amorphous InGaZnO4 cooled from the melt at 3 K/ps, In atom (with a share of the trapped electrons; neighbours O at 2.17, 2.20 and 2.31 Å; nearest metal In at 3.01 Å; 1.66 Å from the defect) at an O vacancy (charge 0; the missing O was bonded to 3 In; nearest metals In at 1.7 Å, In at 2.1 Å, In at 2.4 Å, Ga at 2.9 Å and Ga at 3.5 Å) by r2SCAN ΔSCF (remark: not checked against measurements; a learned potential made the glass) → EB(In 3d) − ⟨EB(In 3d, defect-free film)⟩ -0.17 eV